We ran r2SCAN on monoclinic LuFeGaO4 in Cm and found that its largest spin moment on one atom is 3.655 μB.
We ran LDA on a sheet of MnPS3 in C2/m (2 layers) (remark: not the ground state) and found that its largest spin moment on one atom is 4.410 μB.